Calculated properties

NaSi2N3 in P3_1, no. 144 by HSEsol → computed direct band gap 5.64 eV, D_calc 3.25 g/cm³, energy above the lowest-energy combination of other phases 35 meV per atom
Mo5B6 in Cmmm by r²SCAN → net spin moment 0.0 μB per atom
cubic Pt(111)/cubic CaO(100) by r²SCAN+rVV10 with HSE06 band edges (remark: this method failed a lab check: a barrier's change between two metals on one substrate) → ΦBn 2.80 eV, ΦBp 2.51 eV
rhombohedral Bi(0001) on a cubic ZnS(100) substrate by r²SCAN+rVV10 (remark: this method failed a lab check: work of separation) → interfacial work of separation 0.414 J/m²
interface between TiN and InGaAs2(001) by r²SCAN → interfacial energy per unit area (γ_int) 1.44 J/m²
orthorhombic V3B4(001) on a monoclinic Ga2O3(100) substrate by r²SCAN+rVV10 → smallest cross-interface atomic separation 2.05 Å, dipole potential step across the interface 0.352 eV
In0.3125Ga0.6875As0.0625Sb0.9375/AlSb heterostructure, strained to GaSb (001) by HSE06 + spin-orbit coupling → CBO (second layer − the first layer) 0.625 eV, VBO (first layer − the second layer) 0.519 eV, computed band gap Eg of the first layer 0.311 eV, computed band gap Eg of the second layer 1.46 eV
GaSb0.4375As0.5625/Al0.4375In0.5625As heterostructure, strained to InP (001) by HSE06 + spin-orbit coupling → CBO (second layer − the first layer) 0.00237 eV, VBO (first layer − the second layer) 0.600 eV, computed band gap Eg of the first layer 0.690 eV, computed band gap Eg of the second layer 1.29 eV
cubic PbSe(100) on hexagonal MgTe(10-10), coincidence cell 2 by r²SCAN+rVV10 with HSE06 band edges → VBO (film − the substrate) 0.578 eV, CBO (film − the substrate) -2.22 eV
cubic Ta(110) on a 4H SiC(10-10) substrate by r²SCAN+rVV10 → smallest cross-interface atomic separation 2.08 Å, dipole potential step across the interface 0.130 eV
hexagonal AlN(10-10) on a rhombohedral AlF3(01-12) substrate by r²SCAN+rVV10 → interfacial work of separation 1.31 J/m², smallest cross-interface atomic separation 1.74 Å, dipole potential step across the interface -2.42 eV
cubic RbI(100) on an orthorhombic CsPbBr3(010) substrate by r²SCAN+rVV10 → interfacial work of separation 0.280 J/m², smallest cross-interface atomic separation 3.40 Å, dipole potential step across the interface -0.743 eV
cubic NdN(100) on a monoclinic ScTaO4(110) substrate by r²SCAN+rVV10 → interfacial work of separation 1.04 J/m², smallest cross-interface atomic separation 2.02 Å, dipole potential step across the interface -1.21 eV
Pnma GeSe(100) on I4/mmm K2HgO2(001) by r²SCAN+rVV10 with HSE06 band edges → VBO (film − the substrate) -0.190 eV, CBO (film − the substrate) -2.15 eV
CdI2/Bi2Te2S bilayer by r²SCAN+rVV10 with HSE06 band edges → CBO (top layer − the bottom layer) 1.35 eV
Fm-3m PbS(100) on F-43m GaP(110) by r²SCAN+rVV10 with HSE06 band edges → VBO (film − the substrate) 0.677 eV, CBO (film − the substrate) -1.09 eV
Fm-3m Cu(111) on Fm-3m NbN(100) by r²SCAN+rVV10 → interfacial work of separation 2.01 J/m², smallest cross-interface atomic separation 2.15 Å, Φ(film) − Φ(substrate) 1.62 eV
Pd/a-Al2O3 by r²SCAN (remark: a learned potential made the glass; this method failed a lab check: effective work function on HfO₂) → EWF 5.03 eV
SrSnO3/AgNbO3 heterostructure, strained to NdScO3 (001) by a dielectric-dependent hybrid + spin-orbit coupling (remark: this method failed a lab check: barrier for electrons) → CBO (second layer − the first layer) -0.777 eV
cubic YN(100) on a tetragonal SnO(001) substrate by r²SCAN+rVV10 → interfacial work of separation 0.411 J/m², smallest cross-interface atomic separation 3.56 Å, dipole potential step across the interface -0.522 eV
cubic Co2FeAl(110)/orthorhombic SrHfO3(001), coincidence cell 2 by r²SCAN+rVV10 with HSE06 band edges (remark: this method failed a lab check: a barrier's change between two metals on one substrate) → ΦBn 1.82 eV, ΦBp 3.92 eV
Fm-3m CdO(100) on Pm-3m LaAlO3(100) by r²SCAN+rVV10 with HSE06 band edges → VBO (film − the substrate) -0.208 eV, CBO (film − the substrate) -4.20 eV
Ta6AlC6O2 in P-4m2, no. 115 by r²SCAN → weight gain in the first step of copper uptake 49.6 %
cubic Cu(110) on a tetragonal GeO2(110) substrate by r²SCAN+rVV10 → smallest cross-interface atomic separation 1.97 Å, dipole potential step across the interface -1.71 eV